Calculated properties

An O atom (bonded to 3 In and 1 Zn; 3.97 Å from the defect) at an O vacancy holding one H (charge +1; as H on metal; the missing O was bonded to 3 In and 1 Zn; nearest metals In at 1.9 Å, In at 2.3 Å, In at 2.3 Å, Zn at 2.7 Å and In at 3.3 Å) in amorphous In-Zn oxide (In:Zn = 2:1) was studied in LAK on r2SCAN geometries (remark: such values missed their lab check; a learned potential made the glass; the sign means little, as η is near 1), where its quadrupole coupling C_Q of ¹⁷O equals 1.92 MHz.
Within r2SCAN+rVV10//rev-vdW-DF2, CHOH adsorbed on the (111) surface of Rh precovered with 2.5 Me-amd per nm² (1.57 nm² cell, Me-amd: N,N'-dimethylacetamidinate) (remark: the same calculation in rev-vdW-DF2 missed its lab check on clean surfaces; the slab's lower magnetic state isn't used) is found to have a formation energy (against CH4(g), H2O(g) and H2(g)) of 1.20 eV.
Within r2SCAN+rVV10, single Re atom on free-standing ML 1T-TiS2 with a top-bottom S vacancy pair at the shortest possible separation (TS for passing through the sheet) is found to have a distance from the sheet's mid-plane of 1.53 Å, a Bader charge of Re of -0.04 e, a Hirshfeld moment of Re of 0.02 μB, a net spin moment of 1 μB, a shortest Re-Ti distance of 2.29 Å and a shortest Re-S distance of 2.33 Å.
Within RPBE//rev-vdW-DF2, Al(CH3CH(CH2)CH3)2F* decomposition to Al(CH3CH(CH2)CH3)2* + F* on the Al termination of Ni2Al3(10-11) (remark: this method puts whole depositions too far uphill) is found to have a reaction energy (each species adsorbed separately) of 0.14 eV.
The recoil ejection of H from the surface of (100)-oriented Si0.5Ge0.5 (2×1 reconstruction, starting termination of one H per dimer atom, subsequent HF uptake of 1.6 nm⁻²) (topmost H, bonded to 1 surface Ge atom, initial velocity along the outward normal, 1.22 nm² supercell, T = 0 K) was studied in r2SCAN molecular dynamics (remark: not checked against measurements; from the kinematics of one elastic head-on hit from behind, so not a sputtering threshold), where its minimum He ion energy to give the threshold recoil equals 5.04 eV, its minimum Ne ion energy to give the threshold recoil equals 17.9 eV, its minimum Ar ion energy to give the threshold recoil equals 33.7 eV, its minimum Kr ion energy to give the threshold recoil equals 68.9 eV, its minimum Xe ion energy to give the threshold recoil equals 107 eV and its minimum electron energy to give the threshold recoil equals 1.49 keV.
Within TASK on r2SCAN geometries, cubic BN (F-43m) with Ge at 3.12% of the B positions and a dopant density of 2.7 × 10²¹ /cm³ (without spin-orbit coupling, periodic arrangement of neutral dopant atoms, undoped bulk r2SCAN cell dimensions) (remark: the same calculation in HSE06 missed its lab check) is found to have a calculated change in the band gap (undoped host with as many electrons in jellium) of -0.060 eV, an optical effective mass (undoped host with as many electrons in jellium) of 0.418 m_e and a unscreened plasma energy (undoped host with as many electrons in jellium) of 2.96 eV.
Within r2SCAN+rVV10//rev-vdW-DF2, the reaction Mo(C6H6)2* → Mo(cyclo[CCHCHCHCHCH])(C6H6)* + H* on Si-terminated tetragonal MoSi2(112) precovered with 4.8 CH3 per nm² (slab cell with a surface area of 1.65 nm²) (remark: the same calculation in rev-vdW-DF2 missed its lab check on clean surfaces' barriers; the barrier may be too high, as the path starts above the reactants' lowest state; the barrier may be too low, as DFT didn't follow the whole path; DFT didn't follow the whole path) is found to have an activation barrier from the adsorbed reactant of 1.44 eV and an energy of the transition state relative to the gas-phase reactant of 0.79 eV.
Within ωB97X-D3(BJ), the gas-phase abstraction Hf(CH3O)4 + O → Hf(CH3O)3(HCHO) + OH is found to have a reaction entropy at 298 K and 1 bar of 60.0 J/(mol K) and a zero-point contribution to the reaction enthalpy of -16.4 kJ/mol.
The band of the bend of OH bonded to Si (mixed with the Si-O stretch of OH bonded to Si; motion of the slab's own bonds; one mode per cell) at the reacting site after the step O-HfCl3* + H → O-HfCl2* + HCl (earlier: HfCl4 binds at O-H and loses Cl as HCl) on α-cristobalite SiO2(101) with 4.9 single silanols per nm² (1.6 nm² cell) was studied in DFT-PBEsol (remark: such values missed their lab check in r2SCAN+rVV10; the product may have lower forms), where its harmonic wavenumber equals 901 cm-1.
gaseous TiEt4 (name: tetraethyltitanium) was studied in binary-encounter-Bethe (BEB) theory on G0W0 levels//ωB97X-D3(BJ) (remark: not checked against measurements), where its total electron-impact ionization cross section at 70 eV equals 30.1 Å², its total electron-impact ionization cross section at 100 eV equals 29.0 Å², its total electron-impact ionization cross section at 200 eV equals 22.7 Å², its total electron-impact ionization cross section at 500 eV equals 13.2 Å² and its total electron-impact ionization cross section at 1000 eV equals 7.94 Å².
interstitially incorporated O close to where the Al2O3 film meets the 4H-SiC(0001) substrate (0.4 Å into the amorphous Al2O3 from interface 2, the C face, (000-1), of 4H-SiC against Al2O3, bonded to 1 C + 2 Si at charge +2, bonded to 1 Al + 1 C at charge -2) was studied in TASK (remark: one site in one model; a metastable level in HSE06; includes a wider rearrangement of the stack; involves a charge that breaks a bond of the interface's own; not converged with the cell's size; the same calculation in HSE06 missed its lab check), where its transition level above valence band of 4H-SiC (0/-1) equals 0.70 eV and its transition level above valence band of 4H-SiC (-1/-2) equals 0.37 eV.
Within r2SCAN on r2SCAN+rVV10 geometries, the adsorbed product of the step O-Ga(NMe2)2* + H2O → O-Ga(NMe2)(OH)* + HNMe2 (earlier: Ga(NMe2)3 monomer binds at O-H and loses NMe2 as HNMe2) on InGaZnO4 (amorphous, 6.9 surface OH per nm²) (θ = 0.86 nm⁻²) (remark: one small patch, and a learned potential made the glass; the surface is metastable, as it has a lower form; the product may have lower forms) is found to have a shift of the vacuum level by the adsorbate (relative to the adsorbate-free surface) of -0.43 eV.
Within r2SCAN+rVV10//rev-vdW-DF2, SiH3CH3 adsorbed on Si-terminated MnP-type RhSi(011) (axes b < a < c) precovered with 4.4 CH2CHCH2 per nm² (slab cell with a surface area of 1.58 nm²) (remark: the same calculation in rev-vdW-DF2 missed its lab check on clean surfaces; it binds differently on the clean surface) is found to have a change in adsorption energy from the clean surface (positive if weaker) of 0.28 eV.
Within r2SCAN+rVV10, the etch step (*N)2(*NH)SiF + HF(g) + NH3(g) → (*N)(*NH)SiF2 + *NH + NH3(g) (HF breaking the Si-N back bond (to *N), with NH3 as the proton's relay) on β-phase Si3N4 (0001) surface functionalized with fluorine at 6.0 atoms/nm² and NH at 6.0 groups/nm² (A_cell = 1.50 nm²) (remark: one edge is a state of the slab's back) is found to have a highest occupied level of the slab (before the step, relative to vacuum) of -6.26 eV and a lowest unoccupied level of the slab (before the step, relative to vacuum) of -1.67 eV.
a parallel bilayer of GaS in AbbA AbbA stacking (at -4% biaxial strain, sites lettered from the bottom, anions in capitals) was studied in rev-vdW-DF2 (remark: not checked against measurements), where its energy relative to AbbA BccB stacking equals 52.70 meV per unit cell and its interlayer spacing between the facing atomic planes equals 3.703 Å.
A freestanding 0.75-nm-diameter nanowire oriented along the [001] direction of tetragonal titanium trialuminide (#139) (D0₂₂ structure, 24 atoms per repeat, Al18Ti6, 300 K, current along the wire axis) was studied in RPBE on rescaled r2SCAN geometries (remark: not checked against measurements; partly reconstructed from the ideal cut; very sensitive to the Fermi level), where its ballistic conductance (Fermi level shifted by -0.2 eV) equals 0.752 G₀, its ballistic conductance (Fermi level shifted by -0.1 eV) equals 0.625 G₀, its ballistic conductance (Fermi level shifted by +0.1 eV) equals 1.58 G₀ and its ballistic conductance (Fermi level shifted by +0.2 eV) equals 1.15 G₀.